{"compound": "Mg in place of In close to the boundary between an amorphous Al2O3 film and the underlying bixbyite-structure In2O3(001)", "system": "at a depth of 3.8 Å from interface 1 in bixbyite In2O3", "method": "HISS", "remark": "one site in one model; the same calculation in HSE06 missed its lab check", "ε(+1/-1) − E_VBM of bixbyite In2O3 [eV]": 1.48}